First-principles data

Crystal & Functional & Remark & Ti-Cl separation at the saddle point for the dissociating bond [Å] & Transition-state Cl–Si distance for the bond being formed [Å] & Imaginary frequency of the transition state (magnitude, rigid slab) [cm^-1] & Bader charge on the adsorbate in the transition state (net) [e] & E_ZPE(TS) − E_ZPE(IS) [eV] \\
\hline
the reaction Ti(N(CH3)2)2Cl2* + SiCl3* → Ti(N(CH3)2)2Cl* + SiCl4* on Si-terminated C49-TiSi2(021) (axes a < c < b) & rev-vdW-DF2 & further bonds break past the saddle & 3.20 & 2.33 & 41 & -1.00 & -0.04 \\